First-principles data

compound & space group & case & theory & result \\
\hline
trigonal Y$_3$PSe$_2$(11-20) slab & P-3m1, #164 & 8.0 Å film & DFT-r2SCAN & mean nearest-neighbor separation 2.773 Å; slab thickness d between the centres of the outermost atoms 6.302 Å; shortest interatomic distance 2.676 Å \\
trigonal AlGaNP(11-20) slab & P3m1, #156 & 3.5 Å film & DFT-PBEsol & mean nearest-neighbor separation 1.919 Å; slab thickness d between the centres of the outermost atoms 2.744 Å; shortest interatomic distance 1.789 Å \\
Tl$_3$Sr & - & (111) thin film, about 8 Å thick, with La for the outermost Sr & DFT-PBEsol & mean nearest-neighbor separation 3.342 Å; thickness d from the bottommost to the topmost atom 5.720 Å; shortest interatomic distance between a substituted site and the remainder of the film 3.342 Å \\
tetragonal CuY$_2$La(110) slab & P4/mmm, #123 & 4.9 Å film & DFT-r2SCAN & mean nearest-neighbor separation 2.845 Å; slab thickness d between the centres of the outermost atoms 2.501 Å; shortest interatomic distance 2.746 Å \\
LaSe2 & P21/c & (001) surface, 8.4 Å film & DFT-r2SCAN & mean nearest-neighbor separation 2.737 Å; slab thickness d between the centres of the outermost atoms 6.754 Å; shortest interatomic distance 2.443 Å \\
hexagonal Ti$_4$C$_2$SbP(11-20) slab & P-6m2, #187 & 6.3 Å film & DFT-r2SCAN & mean nearest-neighbor separation 2.188 Å; slab thickness d between the centres of the outermost atoms 5.684 Å; shortest interatomic distance 1.993 Å \\
tetragonal AlCuNi$_2$(100) slab & I-4m2, #119 & 5.3 Å film & DFT-r2SCAN & mean nearest-neighbor separation 2.464 Å; slab thickness d between the centres of the outermost atoms 3.492 Å; shortest interatomic distance 2.444 Å \\
NaMn3O6 & C2/m & (010) surface, 12.6 Å film & DFT-PBEsol & mean nearest-neighbor separation 1.927 Å; slab thickness d between the centres of the outermost atoms 11.15 Å; shortest interatomic distance 1.813 Å \\
TiNb4C4 & I4/m & (001) surface, 6.7 Å film & DFT-r2SCAN & mean nearest-neighbor separation 2.124 Å; slab thickness d between the centres of the outermost atoms 4.638 Å; shortest interatomic distance 2.100 Å \\
InSb & P42/mnm & (110) surface, 8.4 Å film & DFT-r2SCAN & mean nearest-neighbor separation 2.827 Å; slab thickness d between the centres of the outermost atoms 7.371 Å; shortest interatomic distance 2.797 Å \\
tetragonal BiSr$_2$F$_2$(101) slab & I4/mmm, #139 & 15.5 Å film & DFT-r2SCAN & mean nearest-neighbor separation 2.612 Å; slab thickness d between the centres of the outermost atoms 14.01 Å; shortest interatomic distance 2.367 Å \\
tetragonal AgVZr(110) slab & P4/nmm, #129 & 8.6 Å film & DFT-r2SCAN & mean nearest-neighbor separation 2.670 Å; slab thickness d between the centres of the outermost atoms 6.757 Å; shortest interatomic distance 2.369 Å \\